First-principles data

clean C54-TiSi$_{2}$(001) slab, Mo atom (in ClMoO2; bonded to 2 O and Cl, and to 2 Si and Ti of the surface) of reacted MoO2Cl2 (split into ClMoO2 (on Si and Ti) and Cl (on Ti)), adsorbate coverage of 0.64 per nm² by r2SCAN+rVV10 (remark: the thin slab distorts; the surface is metastable, as it has a lower form; other products may be lower) -> height above the adsorbate-free surface's top heavy atom 1.8 Å
adlayer of iPr-amd on Si-terminated CoSi2(111), 1.49 nm² cell, iPr-amd: N,N'-diisopropylacetamidinate by rev-vdW-DF2 -> work function (2.7 per nm²) 4.07 eV, mean Bader charge per adsorbate (2.7 per nm²) -0.79 e
hydroxylated α-cristobalite SiO$_{2}$(101) with 4.9 single silanols per nm², reaction O-H* + SiH2(NHtBu)2 → O-SiH2(NHtBu)* + tBuNH2 (first ligand exchange), 1.63 nm² simulation cell by transition-state theory on rev-vdW-DF2//r2SCAN+rVV10 (remark: r2SCAN+rVV10 missed its lab check on barriers) -> log10 of the rate constant of crossing the barrier in s⁻¹ (from the adsorbed state, 100 °C) 7.7, log10 of the rate constant of crossing the barrier in s⁻¹ (from the adsorbed state, 200 °C) 8.7, log10 of the rate constant of crossing the barrier in s⁻¹ (from the adsorbed state, 300 °C) 9.3, log10 of the rate constant of crossing the barrier in s⁻¹ (from the adsorbed state, 400 °C) 9.8
Ge [P63/mmc], Ti on Ge's site at the I3 (T2) stacking fault on (0001), charge 0, relative to its site in the bulk by PBEsol on rescaled r2SCAN geometries (VASP) (remark: not checked against measurements) -> site energy (1.2 Å from the fault's middle, in hexagonal stacking) 0.097 eV, site energy (2.1 Å from the fault's middle, in cubic stacking) 0.144 eV, site energy (5.3 Å from the fault's middle, in hexagonal stacking) 0.076 eV
transition state of the gas-phase oxygen transfer MoOCl3 + CO → MoCl3 + CO2, on the S = 1/2 spin surface by ωB97X-D3(BJ) -> Mo-O distance (breaking bond) 1.80 Å, Mo-O Mayer bond order (breaking bond) 1.32, C-O distance (forming bond) 1.60 Å, C-O Mayer bond order (forming bond) 0.50
Si(100)-(2×1):H with one H per dimer Si, ordered monolayer of the alkene C14H28 (Si-H* + R-CH=CH2 → Si-CH2CH2R*, R = dodecyl), molecules packed at 3.38 per nm², 2 to a cell by r2SCAN+rVV10 on rev-vdW-DF2 geometries (remark: not checked against measurements) -> reaction energy per molecule (from the uncoated surface and the gas, negative if favourable) -2.49 eV
gaseous BH2(NCO) by PBE0-D3(BJ) -> dipole moment 1.03 D, HOMO energy -8.40 eV, calculated HOMO-LUMO gap 6.45 eV, zero-point energy 89.3 kJ/mol, standard entropy at 298 K 281 J/(mol K), harmonic wavenumber of the strongest infrared band 2420 cm-1
Si$_{3}$N$_{4}$ with an amorphous structure, reaction Si-N + HF → Si-F + H-N of one molecule with one Si-N bond, in the transition state of attack at Si bonded to 4 N, leaving N bonded to 3 Si at 116° and 125° to the reacting bond, a single 1.78 Å bond selected for low TS energy by r2SCAN+rVV10 (remark: a learned potential made the glass; the attacked bond doesn't fully break) -> Bader charge of the attacked Si 3.05 e, Bader charge of the leaving N -2.18 e, Bader charge of the molecule's F -0.80 e, Bader charge of the transferred H 0.60 e
aqueous reaction H2O2 + H14Si9 (SMILES [SiH2]1[SiH]2[SiH2][SiH]3[SiH2][SiH]1[SiH2][SiH]3[SiH2]2) → H2O + H14OSi9 (SMILES O1[SiH]2[SiH2][SiH]3[SiH2][SiH]1[SiH2][SiH]([SiH2]2)[SiH2]3), 1 molar in pure water, molecules treated as undissociated, explicit solvent omitted by r2SCAN-D4/SMD//B3LYP-D4 (remark: checked against only a few measurements) -> Gibbs energy of reaction at 25 °C -460.6 kJ/mol
glassy InGaZnO$_{4}$, O atom (bonded to 3 In; 3.03 Å from the defect) at interstitial H (charge +1; as a hydroxyl; nearest metals In at 2.5 Å, Ga at 2.5 Å, Zn at 2.5 Å, In at 2.5 Å and In at 3.0 Å) by HSE06 on r2SCAN geometries (remark: such values missed their lab check; a learned potential made the glass) -> quadrupole coupling C_Q of ¹⁷O 5.57 MHz
bare Mo(110), inhibitor layer of aniline (bound by aniline → C6H6N* + ½ H2), 1.54 nm² cell by r2SCAN+rVV10 (remark: this method missed its lab check on layers' densities and losses) -> saturation coverage (until sites run out or further molecules gain over 2.0 eV less than the first) 2.6 molecules per nm²
ionizing electron–Co(SiCl$_{3}$)(CO)$_{4}$ collision in the gas phase that yields the Co(SiCl$_{3}$)(CO)$_{3}$ cation, a neutral CO fragment and 2 free electrons by B2GP-PLYP-D3(BJ)//ωB97X-D3(BJ) (remark: not checked against measurements; the double hybrid and the other functionals disagree; spin-contaminated) -> thermochemical threshold energy at 0 K 11.11 eV
amorphous Ta$_{2}$O$_{5}$ surface with an OH density of 4.7 nm⁻², reaction O-H* + MoOF4 → O-MoF4(OH)*, 1.27 nm² periodic slab model by HSE06-D3(BJ)//r2SCAN+rVV10 (remark: r2SCAN+rVV10 missed its lab check on barriers; a lower path may exist; a proton moves first, over the path's highest saddle; includes a surface proton's move; one patch of a glass that a learned potential made; other bonds change too; the slab has a lower form) -> activation barrier (from the adsorbed state) 0.48 eV
anatase (titanium(IV) oxide), hydrogen interstitial defect neighboring a fluorine substitutional on oxygen, charge +2, C1 but nearly Cs symmetry, atom: the defect's F, with 3 Ti and 2 O as neighbours by DFT (r2SCAN) (remark: the defect's name may not fit its relaxed structure) -> on-site force constant (stiffest axis, with all other atoms held) 14.1 eV/Å², on-site force constant (middle axis, with all other atoms held) 5.59 eV/Å², on-site force constant (softest axis, with all other atoms held) 2.85 eV/Å²
gas-phase reaction MoF5(NHMe) → MoF5 + NHMe by a collision-limit estimate on ωB97M-V//PBE0-D3(BJ) (remark: not checked against measurements; unsure, as CCSD(T) disagrees) -> log10 of an upper bound on the high-pressure rate constant in s⁻¹ (200 °C) -1.4, log10 of an upper bound on the high-pressure rate constant in s⁻¹ (300 °C) 2.3, log10 of an upper bound on the high-pressure rate constant in s⁻¹ (400 °C) 4.9
gas-phase dissociative ionization e⁻ + O2 → O⁺ + O + 2 e⁻, parent molecule: oxygen by r2SCAN-D4//ωB97X-D3(BJ) (remark: not checked against measurements) -> thermochemical threshold energy at 0 K 19.19 eV
baddeleyite (zirconium(IV) oxide), interstitial zirconium, charge -1, spin 1/2, about C1 symmetry, nucleus: Zr with 7 O at 2.04 to 2.34 Å, 4.19 Å from the atom with the most spin by r2SCAN on HSE06 geometries (remark: hardly checked against measurements for such a metal; much of the isotropic part may be the PAW potential's error; the isotropic part is numerically unsure by about 3 MHz; the orbital term is left out, and may be large; the isotropic part lacks core polarization; in a test radical the isotropic part was over 25% off the all-electron value) -> isotropic ⁹¹Zr hyperfine coupling a -5.45 MHz
InF3(01-12), reaction InBr* + F* + HBr(g) → InBr2* + HF(g) at a top In atom (originally bonded to 6 F), 1.17 nm² cell by ωB97M-V//r2SCAN+rVV10 (remark: not checked against measurements; a state may be metastable) -> reaction energy of the ligand's uptake -0.08 eV
transition state for the insertion reaction MoO$_{2}$Cl$_{2}$ + SiF$_{2}$ → MoO$_{2}$(SiClF$_{2}$)Cl in the gas phase, on the singlet potential energy surface by ωB97X-D3(BJ) -> Mo-Cl distance (breaking bond) 2.26 Å, Mo-Cl Mayer bond order (breaking bond) 1.00, Mo-Si distance (forming bond) 2.97 Å, Mo-Si Mayer bond order (forming bond) 0.39, Si-Cl distance (forming bond) 3.44 Å, Si-Cl Mayer bond order (forming bond) 0.00
reaction [Ga(C$_{6}$H$_{5}$N$_{3}$)(H$_{2}$O)$_{5}$]³⁺ ⇌ [Ga(C$_{6}$H$_{5}$N$_{3}$)(OH)(H$_{2}$O)$_{4}$]²⁺ + H⁺ in aqueous solution, ligand, in any protonation state: benzotriazole by ωB97M-V/C-PCM//B3LYP-D4 with no outer waters and a literature proton hydration energy (remark: the same calculation in ωB97M-V/SMD missed its lab check) -> pKa at 25 °C -11.5
the transition state of the gas-phase oxidative addition IrCp(CO) + SiH2Cl2 → IrH(SiHCl2)Cp(CO), triplet path by ωB97X-D3(BJ) -> Si-H distance (breaking bond) 1.54 Å, Si-H Mayer bond order (breaking bond) 0.76, Ir-Si distance (forming bond) 2.70 Å, Ir-Si Mayer bond order (forming bond) 0.37, Ir-H distance (forming bond) 1.92 Å, Ir-H Mayer bond order (forming bond) 0.19
V_O + N near the interface of a-Al$_{2}$O$_{3}$ on a-InGaZnO$_{4}$, distance from interface 1 into the amorphous Al$_{2}$O$_{3}$: 1.2 Å by DFT (r2SCAN) (remark: one site in one model; includes a wider rearrangement of the stack; not checked against measurements) -> binding energy (positive if bound) relative to a free N atom (charge +1 before and after) 2.67 eV, binding energy (positive if bound) relative to a free N atom (charge 0 before and after) 4.54 eV
reactant complex of the gas-phase reaction Hf(N(CH3)2)4 + cyclo[NHSiH2NHSiH2] → Hf(NHSiH2NHSiH2N(CH3)2)(N(CH3)2)3, singlet; second reactant: a molecular model of a silazane ring of two Si; surface modeled: silicon nitride by PBE0-D3(BJ)//ωB97X-D3(BJ) (remark: not checked against measurements; a structure keeps a stray imaginary mode) -> enthalpy at 298 K relative to the separated reactants -67.3 kJ/mol
the gas-phase dissociative electron attachment e⁻ + MoCp2F → MoCp2 + F⁻ by B2GP-PLYP-D3(BJ)//ωB97X-D3(BJ) (remark: not checked against measurements) -> thermochemical threshold energy at 0 K 1.16 eV
interstitial H in amorphous Ga-Zn oxide (Ga:Zn = 2:1), mean over sites by DD-PBE0 + transition-state theory with r2SCAN prefactors (remark: a learned potential made the glass; not checked against measurements) -> log10 of the lowest-barrier hop's rate per second (charge -1, from H on metal to a hydroxyl, at 100 °C) -8.3, log10 of the lowest-barrier hop's rate per second (charge -1, from H on metal to a hydroxyl, at 250 °C) -2.2, log10 of the lowest-barrier hop's rate per second (charge -1, from H on metal to a hydroxyl, at 400 °C) 1.3
a-In–Ga–Zn–O with cation ratio In:Ga:Zn = 2:1:1, In atom (neighbours O at 2.10, 2.13, 2.15, 2.22 and 2.23 Å; nearest metal Ga at 2.99 Å; 4.42 Å from the defect) at an O vacancy (charge +1; the missing O was bonded to 3 In; nearest metals In at 1.8 Å, In at 2.1 Å, In at 2.3 Å, In at 3.1 Å and Ga at 3.3 Å) by DFT (r2SCAN) (remark: a learned potential made the glass; it may ionize in a larger cell; this form is never the stable one in HSE06) -> net s spin on the atom (in its PAW sphere) 0.011 electrons, net p spin on the atom (in its PAW sphere) 0.006 electrons, net d spin on the atom (in its PAW sphere) 0.001 electrons
clean Cu(111) surface, reaction [C2F3O2]* + Ru(tmm)(CO)3 → [C2F3O2]Ru(tmm)(CO)2* + CO (Ru(tmm)(CO)3 = tricarbonyl(trimethylenemethane)ruthenium) at a full inhibitor layer of CF3COOH (bound by CF3COOH → C2O2F3* + ½ H2; 6.1 per nm²), 1.48 nm² periodic slab model by optB88-vdW//r2SCAN+rVV10 (remark: not checked against measurements) -> reaction energy (from the separated reactants to the adsorbed products) 1.81 eV, reaction energy (from the separated reactants to the separated products) 2.00 eV
AlN(10-10) from a bare start, with 2.2 N per nm² substituted, each by 3 F, reaction N(surface) + 3/2 F2(g) → 3 F(surface) + 1/2 N2(g), in-plane supercell area: 0.93 nm2 by HSE06//r2SCAN+rVV10 (remark: not checked against measurements) -> mean reaction energy (from zero up to this coverage) -13.81 eV
gas-phase abstraction reaction of Al(CH$_{3}$)$_{2}$Cl with OH to give Al(CH$_{2}$)(CH$_{3}$)Cl and H$_{2}$O by PW6B95-D3(BJ)//ωB97X-D3(BJ) -> reaction enthalpy at 298 K -74.1 kJ/mol
a free-standing (0001) film of 4 cation layers cut from wurtzite (P63mc) GaN, 2×2 cell, with 3 × (OH⁻ added on the positive face and H⁺ added on the negative face) per 35 Å² cell by r2SCAN on r2SCAN+rVV10 geometries (remark: not checked against measurements) -> surface energy (mean of both faces, relative to the crystal and free H2O at 0 K) 0.2 J/m2, energy relative to the bulk wurtzite (P63mc) phase and free H2O at 0 K 51.0 meV per cation
reaction of adsorbed RhCl(CO)$_{2}$ with adsorbed H to give adsorbed Rh(CO)$_{2}$ and adsorbed HCl on Rh(111) pre-covered with 6.0 H atoms per nm², periodic surface cell of 1.01 square nanometres by rev-vdW-DF2 (remark: this method missed its lab check on clean surfaces' barriers; only an estimate, as no saddle converged) -> activation barrier from the separately adsorbed reactants 1.65 eV
interstitial O in amorphous In-Ga-Zn oxide (In:Ga:Zn = 1:3:6), at a site where it rests at charge 0 as a peroxide ion, with O bonded to Zn at 1.97 Å, In at 2.19 Å, and O bonded to Ga at 1.86 Å, Zn at 2.13 Å, Zn at 2.23 Å, Fermi level at the conduction band minimum, against ½O2 by HSE06 (relaxed in HSE06) (remark: a learned potential made the glass; not checked against measurements, and a related check on crystals missed; one site in one model) -> formation energy (charge 0) 0.39 eV, formation energy (charge -2) -2.14 eV